First-principles data

With DD-r2SCAN, we obtain for a vacancy of O next to a vacancy of O in monoclinic HfO2 in P21/c (in its lowest form at each charge) (remark: the pair may not be bound; not checked against measurements) a trap level E_t − E_v (+1/+2) of 4.02 eV, a rate of change with pressure of E_T − E_V for the (+2/+1) level of -11 meV/GPa and a ∂(E_CBM − ε(+2/+1))/∂P of 19 meV/GPa.

With PBEsol at r2SCAN's lattice, we obtain for a C–C defect pair (C_{O}–C_{Si}) in low quartz (SiO2) (charge 0, C1 symmetry, local vibrational mode: the highest of 3, shared by the defect's C and C) (remark: its lab check passed, but had no case like this) a harmonic wavenumber of 1607 cm⁻¹.

With HSE06 on r2SCAN geometries, we obtain for an In atom (neighbours O at 2.08, 2.09, 2.12, 2.14 and 2.19 Å; nearest metal Zn at 3.08 Å; 6.31 Å from the defect) at an O vacancy (charge +1; the missing O was bonded to 1 Ga and 2 Zn; nearest metals Ga at 1.8 Å, Zn at 1.9 Å, Zn at 2.2 Å, Zn at 3.2 Å and Zn at 3.5 Å) in amorphous InGaZnO4 of low density (5.53 g/cm³) (remark: not checked against measurements; a learned potential made the glass; this method's Ga and In couplings were 30 to 70% too small in two measured radicals; the isotropic part lacks core polarization; this form is never the stable one in HSE06) an isotropic ¹¹⁵In HFCC of 75.1 MHz, a smallest-magnitude principal value of the ¹¹⁵In hyperfine tensor of 71.3 MHz, a ¹¹⁵In hyperfine coupling tensor principal component (intermediate in magnitude) of 71.7 MHz and a principal value of A(¹¹⁵In) with the largest magnitude of 82.2 MHz.

With rev-vdW-DF2, we obtain for the reaction CCHCC* → CHCC* + C* on Ru(0001) a r‡(C–C), breaking bond of 2.04 Å, an imaginary frequency of the transition state (magnitude, rigid slab) of 408 cm⁻¹, a net QTAIM charge on the adsorbate in the transition state of -1.23 e and a change in forward activation energy on including zero-point energy of -0.07 eV.